First-principles data

RPBE//r²SCAN+rVV10 run on a-SiO2 (1.4 free OH nm⁻²), etch step (*O)SiF3 + HF(g) + HF(g) → *OH + HF(g) + SiF4(g) (HF breaking the last Si-O back bond, with a second HF as the proton's relay; once the site has reacted with 2 HF), Si center with bond distances of 1.56, 1.57 and 1.58 Å to F and 1.59 Å to O before reaction, 1.59 Å bond cleaved, 1.45 nm² simulation cell (remark: not checked against measurements; one patch of a glass that a learned potential made; one site of one small amorphous model; the surface is metastable, as it has a lower form) finished: energy of co-adsorption of both molecules prior to reaction (exothermic negative) = -0.48 eV, energy of reaction for infinitely separated reactants and products = -0.42 eV, overall reaction energy at the best site identified (reactants and products both separated) = -0.47 eV, reaction energy from separated reactants to adsorbed products = -0.40 eV, product desorption energy (total for both gas molecules) = -0.02 eV